DFT results

formula  space group  functional  result
TeS7Br2  Pnma  HSE06  calculated band gap 2.93 eV
Fe5Pd  Cmmm  r2SCAN  elastic constant C11 198 GPa; elastic constant C12 150 GPa; elastic constant C13 171 GPa; elastic constant C22 280 GPa; elastic constant C23 92.3 GPa; elastic constant C33 280 GPa
La2CoSnO6  P21/c  r²SCAN+U  number of 5d electrons per lanthanum atom in filled states 1.1; centroid of the occupied La 5d PDOS (E_VBM = 0) -3.08 eV; number of 4f electrons per lanthanum atom in filled states 0.2; centroid of the occupied La 4f PDOS (E_VBM = 0) -2.21 eV; number of 3d electrons per cobalt atom in filled states 7.2; centroid of the occupied Co 3d PDOS (E_VBM = 0) -2.52 eV
La3AgSiTe7  P63  HSE06  calculated band gap 1.64 eV